a perfect crystal of hcp Ru, pulled normal to (11-22) at 0 K with the lateral lattice held and no shear, in its smallest cell, which allows no slip, tension positive by GGA-PBEsol -> normal stress (at 30% strain) 45.9 GPa
Zr substituting for Ni at the Σ5 (310)[001] symmetric tilt grain boundary in CsCl-type NiAl, 112-site bicrystal, 5.7 Å wide at its narrowest, GBs every 13 Å, one Zr atom per 0.52 nm² of GB, strained along the GB normal at 0 K with lateral lattice constants fixed, ε = 0 at the pristine bicrystal length, positive = tensile by r²SCAN -> normal stress (at 0% strain) -5.1 GPa, normal stress (at 3% strain) 2.2 GPa, normal stress (at 6% strain) 7.7 GPa, normal stress (at 9% strain) 12.2 GPa, normal stress (at 12% strain) 15.8 GPa, normal stress (at 15% strain) 18.2 GPa
fcc Cu bicrystal with substitutional Ta at its Σ5 (310)[001] symmetric tilt boundary, 40-site bicrystal, 3.6 Å wide at its narrowest, GBs every 12 Å, one Ta atom per 0.20 nm² of GB, strained along the GB normal at 0 K with lateral lattice constants fixed, ε = 0 at the pristine bicrystal length, positive = tensile by RPBE -> normal stress (at 0% strain) -0.6 GPa, normal stress (at 3% strain) 3.8 GPa, normal stress (at 6% strain) 7.7 GPa, normal stress (at 9% strain) 10.8 GPa, normal stress (at 12% strain) 13.2 GPa, normal stress (at 15% strain) 14.8 GPa
ideal IrAl crystal with the CsCl structure, (112) planes pulled apart along their normal at 0 K, in-plane lattice constrained, no shear, smallest repeat cell with slip ruled out, positive for tension by GGA-PBEsol -> normal stress (at 0% strain) 0.0 GPa, normal stress (at 3% strain) 10.6 GPa, normal stress (at 6% strain) 18.1 GPa, normal stress (at 9% strain) 23.9 GPa, normal stress (at 12% strain) 27.8 GPa, normal stress (at 15% strain) 30.4 GPa
the Σ3 (111)[1-10] symmetric tilt grain boundary in fluorite NiSi2, pulled along its normal at 0 K with the lateral lattice held, 30-site bicrystal 3.8 Å across at its narrowest with boundaries 16 Å apart, 450 eV cutoff, strain counted from the clean bicrystal's length, tension positive by GGA-PBEsol (remark: not fully relaxed) -> normal stress (at 9.75% strain) 9.6 GPa, normal stress (at 10.5% strain) 8.2 GPa, normal stress (at 12% strain) 8.9 GPa
Σ3 (112)[1-10] symmetric tilt grain boundary of face-centred cubic iridium, 32-site bicrystal, 2.7 Å wide at its narrowest, GBs every 13 Å, 450 eV basis cutoff, strained along the GB normal at 0 K with lateral lattice constants fixed, ε = 0 at the pristine bicrystal length, positive = tensile by RPBE -> normal stress (at 0% strain) 0.3 GPa, normal stress (at 3% strain) 14.0 GPa, normal stress (at 6% strain) 22.7 GPa, normal stress (at 9% strain) 28.0 GPa, normal stress (at 12% strain) 32.1 GPa, normal stress (at 12.75% strain) 32.4 GPa
perfect crystal of C11b MoSi2, (103) planes pulled apart along their normal at 0 K, in-plane lattice constrained, no shear, smallest repeat cell with slip ruled out, positive for tension by RPBE -> normal stress (at 0% strain) -0.2 GPa, normal stress (at 3% strain) 12.2 GPa, normal stress (at 6% strain) 21.7 GPa, normal stress (at 9% strain) 28.7 GPa, normal stress (at 12% strain) 33.3 GPa, normal stress (at 15% strain) 35.9 GPa
(11-21)[1-100] symmetric tilt grain boundary in hcp Ti, 36-site bicrystal, 5.1 Å wide at its narrowest, GBs every 13 Å, 450 eV basis cutoff, strained along the GB normal at 0 K with lateral lattice constants fixed, ε = 0 at the pristine bicrystal length, positive = tensile by RPBE (remark: a lower structure of the boundary may exist; the cell's two boundaries interact; not fully relaxed) -> normal stress (at 33% strain) 11.2 GPa
substitutional Sn at the Σ7 (321)[-111] symmetric tilt grain boundary in fcc Au, 44-site bicrystal, 5.1 Å wide at its narrowest, GBs every 12 Å, one Sn atom per 0.32 nm² of GB, strained along the GB normal at 0 K with lateral lattice constants fixed, ε = 0 at the pristine bicrystal length, positive = tensile by RPBE (remark: not fully relaxed) -> normal stress (at 12% strain) 3.8 GPa, normal stress (at 15% strain) 3.5 GPa, normal stress (at 18% strain) 3.8 GPa